Computed values

amorphous HfO2 film surface with an areal OH density of 6.7/nm², reaction O-H* + SiPh(OMe)3 → O-SiPh(OMe)2* + MeOH (SiPh(OMe)3 = trimethoxy(phenyl)silane), supercell area 1.19 nm², p_gas = 10 Pa by transition-state theory on HSE06-D3(BJ)//r²SCAN+rVV10 (remark: r2SCAN+rVV10 missed its lab check on sticking probabilities; includes a surface proton's move; one patch of a glass that a learned potential made; the saddle covers only part of the step) => log10 of the net rate per site in s⁻¹, ignoring competing reactions (150 °C) 4.0, log10 of the net rate per site in s⁻¹, ignoring competing reactions (250 °C) 4.2, log10 of the net rate per site in s⁻¹, ignoring competing reactions (350 °C) 3.8, log10 of the net rate per site in s⁻¹, ignoring competing reactions (450 °C) 2.9
Mn-doped monoclinic HfO2 (P21/c) with Mn on 9.38% of cation sites and charge-compensating vacancies on 4.69% of O sites, fully relaxed, single Hf29Mn3O61 SQS by r2SCAN => mean static permittivity (at fixed strain) 17.0, lowest principal static permittivity (at fixed strain) 14.9, middle principal static permittivity (at fixed strain) 17.8, highest principal static permittivity (at fixed strain) 18.3